r2SCAN+rVV10 with HSE06 band edges gives SrN2O6 (110) on Ca2Nb2O7 (110) a ΔE_v (SrN2O6 relative to Ca2Nb2O7) of -2.49 eV and a ΔE_c (SrN2O6 relative to Ca2Nb2O7) of 0.363 eV.

r2SCAN+rVV10 with HSE06 band edges gives cubic LaAlO3 (110) on RbIO3 (11-20) a ΔE_v (LaAlO3 relative to RbIO3) of 0.664 eV and a ΔE_c (LaAlO3 relative to RbIO3) of 1.95 eV.